Calculated properties

According to DFT (r2SCAN), the (110) surface of Sc2AsSb (space group P4/mmm) (16.9 Å film) has a density of electronic states g(E) within roughly 0.2 eV on either side of the Fermi level of 0.079 states/eV per atom.
At the r2SCAN+SOC level, the (10-10) face of TiPo (space group P6_3/mmc, no. 194) (12.9 Å film) shows a density of electronic states g(E) within roughly 0.2 eV on either side of the Fermi level of 0.891 states/eV per atom.
According to DFT-PBEsol, the (100) face of TiRh2Al (space group I4/mmm, no. 139) (8.2 Å film) has a density of electronic states g(E) within roughly 0.2 eV on either side of the Fermi level of 0.701 states/eV per atom.
At the BEEF-vdW level, the (001) face of ScAu2Si (space group Cmcm, no. 63) (13.9 Å film) shows a density of electronic states g(E) within roughly 0.2 eV on either side of the Fermi level of 0.488 states/eV per atom.
At the DFT-PBEsol level, CoPt3Ni2 (space group C2/m, no. 12) shows a density of electronic states g(E) within roughly 0.2 eV on either side of the Fermi level of 1.297 states/eV per atom, a spin polarization near E_F of -60.58 %, a shear modulus (VRH average) of 107.4 GPa, an E_VRH of 282.1 GPa, a maximum site-projected spin moment of 1.873 Bohr magnetons and a VRH Poisson's ratio of 0.314.
At the DFT (r2SCAN) level, a (10-10)-oriented film of Nb6CN2 (about 9 Å thick (on the ordered crystal's own axes)) shows a density of electronic states g(E) within roughly 0.2 eV on either side of the Fermi level of 0.641 states/eV per atom.
At the DFT (r2SCAN) level, the (10-10) surface of Y2MnGa3 (space group P63/mmc) (9.5 Å film) shows a density of electronic states g(E) within roughly 0.2 eV on either side of the Fermi level of 0.410 states/eV per atom, a spin polarization near E_F of 4.74 % and a maximum site-projected spin moment of 3.891 Bohr magnetons.
At the DFT (r2SCAN) level, BaMg (space group P4/mmm, no. 123) shows a density of electronic states g(E) within roughly 0.2 eV on either side of the Fermi level of 0.827 states/eV per atom and a mean Fermi speed of 5.225 10⁵ m/s.
At the hybrid DFT (HSE06) level, V3Mo2Pd (space group P4/mmm, no. 123) shows a density of electronic states g(E) within roughly 0.2 eV on either side of the Fermi level of 0.751 states/eV per atom.
According to DFT-PBEsol, the (100) face of Ni3Ge (space group I4/mmm, no. 139) (3.6 Å film) (remark: doubtful) has a density of electronic states g(E) within roughly 0.2 eV on either side of the Fermi level of 1.184 states/eV per atom.
According to DFT-PBEsol, the (11-20) face of HgSbAs (space group R3m, no. 160) (5.8 Å film) has a density of electronic states g(E) within roughly 0.2 eV on either side of the Fermi level of 0.128 states/eV per atom.
According to DFT (r2SCAN), the (10-10) surface of VIrGa (space group P-62m) (18.6 Å film) (remark: doubtful: the cells may be in different spin or electronic states, so their differences needn't come from the stated change) has a density of electronic states g(E) within roughly 0.2 eV on either side of the Fermi level of 0.669 states/eV per atom.
At the r2SCAN+rVV10 level, La3RuIn (space group P63/mmc) shows a density of electronic states g(E) within roughly 0.2 eV on either side of the Fermi level of 0.536 states/eV per atom.
According to hybrid DFT (HSE06), the (10-10) face of MoPt5 (space group P-62m, no. 189) (12.4 Å film) has a density of electronic states g(E) within roughly 0.2 eV on either side of the Fermi level of 0.763 states/eV per atom.
At the r2SCAN+SOC level, the (010) face of IrPtGe2 (space group P2_1/m, no. 11) (3.7 Å film) shows a density of electronic states g(E) within roughly 0.2 eV on either side of the Fermi level of 0.560 states/eV per atom.
At the TASK level, the (001) face of V2Pd5 (space group C2/c, no. 15) (10.4 Å film) shows a density of electronic states g(E) within roughly 0.2 eV on either side of the Fermi level of 0.802 states/eV per atom, a spin polarization near E_F of 49.22 % and a maximum site-projected spin moment of 2.341 Bohr magnetons.
At the r2SCAN+SOC level, the (101) face of ScTi2Ga4 (space group I4/mmm, no. 139) (4.2 Å film) shows a density of electronic states g(E) within roughly 0.2 eV on either side of the Fermi level of 1.493 states/eV per atom.
According to DFT-PBEsol, the (110) face of MgAu7Al2 (space group I4/mmm, no. 139) (4.3 Å film) (remark: doubtful) has a density of electronic states g(E) within roughly 0.2 eV on either side of the Fermi level of 0.446 states/eV per atom.
According to AM05, the (11-20) face of Ru2CoAg (space group P3m1, no. 156) (8.1 Å film) has a density of electronic states g(E) within roughly 0.2 eV on either side of the Fermi level of 1.149 states/eV per atom, a spin polarization near E_F of -15.11 % and a maximum site-projected spin moment of 1.702 Bohr magnetons.
At the r2SCAN+rVV10 level, the (100) face of Ni7GaP2 (space group I4/mmm, no. 139) (5.4 Å film) shows a density of electronic states g(E) within roughly 0.2 eV on either side of the Fermi level of 0.571 states/eV per atom.
At the r2SCAN+D3(BJ) level, the (001) face of Au8Cu (space group I4/mmm, no. 139) (3.9 Å film) (remark: doubtful) shows a density of electronic states g(E) within roughly 0.2 eV on either side of the Fermi level of 0.310 states/eV per atom.
According to DFT (r2SCAN), Ti2RuRh (space group Fm-3m) has a density of electronic states g(E) within roughly 0.2 eV on either side of the Fermi level of 0.885 states/eV per atom and a mean Fermi speed of 3.341 10⁵ m/s.
According to hybrid DFT (HSE06), the (100) surface of FePd3Cu (space group Cmcm) (5.8 Å film) (remark: doubtful: the cells may be in different spin or electronic states, so their differences needn't come from the stated change) has a density of electronic states g(E) within roughly 0.2 eV on either side of the Fermi level of 0.215 states/eV per atom, a spin polarization near E_F of -24.40 % and a maximum site-projected spin moment of 3.840 Bohr magnetons.
At the r2SCAN+rVV10 level, the (100) face of CaGa2Al2 (space group P4/nmm, no. 129) (8.6 Å film) shows a density of electronic states g(E) within roughly 0.2 eV on either side of the Fermi level of 0.375 states/eV per atom.
According to DFT (r2SCAN), the (110) surface of ZrFeRhGa (space group F-43m) (4.3 Å film) has a density of electronic states g(E) within roughly 0.2 eV on either side of the Fermi level of 0.674 states/eV per atom, a spin polarization near E_F of -43.98 % and a maximum site-projected spin moment of 2.551 Bohr magnetons.
According to DFT (r2SCAN), a (10-10)-oriented film of FePt2 (about 15 Å thick) has a density of electronic states g(E) within roughly 0.2 eV on either side of the Fermi level of 0.578 states/eV per atom, a spin polarization near E_F of -40.13 % and a maximum site-projected spin moment of 3.482 Bohr magnetons.
According to hybrid DFT (HSE06), the (110) surface of Sn (space group Pa-3) (6.4 Å film) (remark: doubtful) has a density of electronic states g(E) within roughly 0.2 eV on either side of the Fermi level of 0.398 states/eV per atom.
At the hybrid DFT (HSE06) level, the (001) face of Ti2Co (space group I4/mmm, no. 139) (9.5 Å film) shows a density of electronic states g(E) within roughly 0.2 eV on either side of the Fermi level of 0.472 states/eV per atom, a spin polarization near E_F of 61.19 % and a maximum site-projected spin moment of 1.615 Bohr magnetons.
According to hybrid DFT (HSE06), the (010) face of Rh2AgZn3 (space group Cmmm, no. 65) (19.0 Å film) has a density of electronic states g(E) within roughly 0.2 eV on either side of the Fermi level of 0.160 states/eV per atom.
According to DFT-PBEsol, the (101) face of VCo3Ga2 (space group P4/mmm, no. 123) (10.4 Å film) has a density of electronic states g(E) within roughly 0.2 eV on either side of the Fermi level of 0.727 states/eV per atom.
At the OFR2 level, Ti3FeRh2 (space group P4/mmm, no. 123) shows a density of electronic states g(E) within roughly 0.2 eV on either side of the Fermi level of 0.867 states/eV per atom.
According to HISS, the (101) face of Zr2TiZn3 (space group P4/mmm, no. 123) (6.1 Å film) has a density of electronic states g(E) within roughly 0.2 eV on either side of the Fermi level of 0.879 states/eV per atom.